Computed values

Task: estimate the SevenNet-0 (machine-learned potential) result for BLaS3 (space group P2_1/m).
Answer: mean atomic volume 21.9 Å^3/atom

Task: estimate the r²SCAN-L result for Mn3Si2V3 (space group Pn-3m) (remark: doubtful: it includes the strain energy of another functional's geometry).
Answer: formation energy per atom -0.25 eV per atom

Q: What does LDA give for As2In8P5Sb (space group Amm2) (remark: doubtful: it includes the strain energy of another functional's geometry)?
A: The formation energy per atom is -0.18 eV per atom.

Task: estimate the PBEsol result for Cu12Ga3Ge (space group Fmm2).
Answer: formation energy per atom -0.11 eV per atom

Task: estimate the r2SCAN result for the (110) surface of DyVO4 (space group I41/amd) (5.0 Å film).
Answer: highest spin magnetic moment among all atomic sites 4.890 μ_B

Q: What does r²SCAN+rVV10 give for Bi at the Mo position (next to 6 Se) in a sheet of Mo2NbSe4Te2 (1 of 6 replaced)?
A: The ΔE_sub is 3.26 eV.

Q: What does LDA give for Cl substituting for Se (site 1 of 7) in ZrSn3SSe7 (space group P1) (1 in 14) (remark: doubtful: it includes the strain energy of another functional's geometry)?
A: The ΔE_sub is -1.62 eV.

Q: What does PBEsol give for Pt substituting for Au (site 2 of 3) in Pd6Au5Zn (space group Immm) (10% Pt)?
A: The unit cell dimension a is 3.990 Å, the length of lattice vector b is 7.720 Å, the unit-cell edge length c is 11.95 Å, the average distance from the dopant site to its 12 nearest neighbors is 2.792 Å and the volumetric strain based on volume per atom is -0.695 %.

Q: What does DD-r²SCANH give for Sr at the K position (8-fold site) in K2P3 (space group Fddd) (1 of 16 replaced)?
A: The highest spin magnetic moment among all atomic sites is 0.086 μ_B.

Q: What does PBEsol give for Ga3PtSn2Y3 (space group P31m)?
A: The density of states within about 0.4 eV of the Fermi energy is 0.463 states/eV per atom.

Task: estimate the r2SCAN result for Cu substituting for Ta in α-Ta2C (space group P-3m1) (1 in 18).
Answer: unit cell dimension a 3.103 Å, unit-cell edge length c 4.928 Å, average distance from the dopant site to its 3 nearest neighbors 2.290 Å and volumetric strain based on volume per atom -0.760 %

Q: What does vdW-DF-C09 give for the CoFeNiPt (11-20) surface (space group R3m) (7.8 Å thin film)?
A: The E_vac − EF is 4.57 eV.

Task: estimate the r2SCAN result for the LaOSe2Te (1 0 0) surface (space group P4/nmm) (4.1 Å thin film).
Answer: average nearest-neighbor distance ⟨dNN⟩ 2.427 Å, slab thickness between the outermost nuclei 4.769 Å and min. internuclear distance 2.274 Å

Task: estimate the MACE-MPA-0 (machine-learned potential) result for Hg at the In position in InMg2N4P (space group Pmn2_1) (1 of 8 replaced).
Answer: ΔE_sub 2.29 eV

Task: estimate the PBEsol result for AlCs2H6Li (space group Fm-3m).
Answer: formation energy per atom -0.27 eV per atom

Q: What does LDA give for the GeO4Sn (1 0 0) surface (space group Pmmm) (7.6 Å thin film)?
A: The ionization potential is 6.61 eV.

Q: What does r2SCAN give for Te at the Sb position (site 2 of 2) in a sheet of InSbSe (1 of 12 replaced)?
A: The unit cell dimension a is 4.121 Å, the length of lattice vector b is 6.904 Å, the distance between the outermost atomic planes is 4.258 Å, the average distance from the dopant site to its 3 nearest neighbors is 2.885 Å and the areal strain based on area per atom is 1.235 %.

Task: estimate the PBEsol result for the Ge2Nb2Ta (1 0 0) surface (space group P4/mbm) (10.2 Å thin film).
Answer: surface energy σ 2.31 J/m²

Task: estimate the MACE-MPA-0 (machine-learned potential) result for a neutral Zn vacancy defect in HfIr2Zn (space group Fm-3m) (32-atom cell, chemical potentials of the pure elements).
Answer: formation energy E_f 2.12 eV

Task: estimate the HSE06 result for the (110) surface of Mg5ZnO6 (space group P-4m2) (11.9 Å film).
Answer: E_vac − E_CBM 2.59 eV

Task: estimate the PBEsol result for a neutral Y-on-Pd antisite in Y2PdAuAl4 (space group Amm2) (32-atom cell).
Answer: density of states within about 0.4 eV of the Fermi energy 0.410 states/eV per atom

Q: What does r2SCAN give for As at the Se position (3-fold site) in CuKSe3Zr (space group Cmcm) (1 of 18 replaced)?
A: The ΔE_sub is 1.92 eV.

Q: What does LDA give for a neutral Sr-on-In antisite (6-fold site) in SrIn5 (space group F-43m) (24-atom cell, In-rich) (remark: doubtful: it includes the strain energy of another functional's geometry)?
A: The formation energy E_f is 0.43 eV.

Q: What does PBEsol give for CuK2O2 (space group I4/mmm)?
A: The incompressibility is 33 GPa.

Q: What does BEEF-vdW give for SSeSi4 (space group P-1)?
A: The incompressibility is 27 GPa.

Q: What does PBEsol give for the (110) surface of MgMnRhPt (space group F-43m) (6.5 Å film)?
A: The surface energy σ is 1.83 J/m².

Q: What does MS-PBEl give for a neutral Ca vacancy (site 1 of 2) in Ca3Hf2ZrAs6 (space group C2/m) (36-atom cell, from the pure elements) (remark: doubtful: it includes the strain energy of another functional's geometry)?
A: The formation energy E_f is 3.93 eV.

Task: estimate the r2SCAN result for the Al3Zr5 (1 0 1) surface (space group I4/mcm) (12.0 Å thin film).
Answer: surface energy σ 1.77 J/m²

Task: estimate the r²SCAN+rVV10 result for CoCu4Ni3 (space group R3m).
Answer: density of states within about 0.2 eV of the Fermi energy 0.706 states/eV per atom, spin polarisation near the Fermi level -55.11 % and highest spin magnetic moment among all atomic sites 1.929 μ_B

Task: estimate the r2SCAN result for a neutral B vacancy in Ca3BPO3 (space group P63/mmc) (48-atom cell, from the pure elements).
Answer: formation energy E_f 9.94 eV

Task: estimate the HSE06 result for GaMnPd2 (space group I4/mmm) (remark: doubtful: it includes the strain energy of another functional's geometry).
Answer: formation energy per atom -0.76 eV per atom
When GaMnPd2 (L21, Fm-3m) is measured, the formation enthalpy is -218 kJ/mol.

Q: What does optB88-vdW give for Ca2CuIrN (space group P4/mmm)?
A: The density of states within about 0.4 eV of the Fermi energy is 0.363 states/eV per atom.